First-principles data

When the exchange of a solute Pt atom with a neighboring Ru vacancy in Ru (P63/mmc, No. 194) (hop length 2.64 Å, hop vector (0.33, 0.67, 0.5) in units of the lattice vectors a, b, c) is calculated with RPBE + a wind-force scattering model (remark: the same calculation in r2SCAN missed its lab check; its sign is often wrong in transition metals), the electron-wind parameter K = ρZ_wind for I ∥ jump vector, counted negative when the wind drives the atom along the electron flow is 28 μΩ·cm.
We ran PBEsol + a wind-force scattering model on the exchange of a solute Ge atom with a neighboring Al vacancy in Al (Fm-3m, No. 225) (hop length 2.83 Å, hop vector (0, 0.5, 0.5) in units of the lattice vectors a, b, c) (remark: the same calculation in r2SCAN missed its lab check) and found that its electron-wind parameter K = ρZ_wind for I ∥ jump vector, counted negative when the wind drives the atom along the electron flow is -292 μΩ·cm.
When the exchange of a solute Re atom with a neighboring Nb vacancy in Nb (Im-3m, No. 229) (hop length 2.86 Å, hop vector (0.5, 0.5, 0.5) in units of the lattice vectors a, b, c) is calculated with PBEsol + a wind-force scattering model (remark: the same calculation in r2SCAN missed its lab check; its sign is often wrong in transition metals), the electron-wind parameter K = ρZ_wind for I ∥ jump vector, counted negative when the wind drives the atom along the electron flow is 95 μΩ·cm.